Calculations on nitrogen interstitial close to the SiO2/Si3N4 interface (3.1 Å into the amorphous Si3N4 from interface 1, bonded to 1 N + 2 Si at charge +1, bonded to 3 Si at charge -3) with HISS (remark: one site in one model; the same calculation in HSE06 missed its lab check) yield a transition level above valence band of amorphous Si3N4 (+1/0) of 1.21 eV, a transition level above valence band of amorphous Si3N4 (0/-1) of 2.04 eV and a transition level above valence band of amorphous Si3N4 (-1/-3) of 3.90 eV.